Calculated properties

When a self-trapped hole (STH) in wurtz-stannite Ag$_2$CdS$_4$Si is calculated with DFT-r2SCAN (remark: no self-trapped carrier was found), the polaron stabilization energy is 0.00 eV.
When the (10-14) surface of Sb2SeS2 in R-3m (ending in Sb over S, from the bulk band edges) is calculated with DFT-HSE06, the ionization energy is 5.02 eV.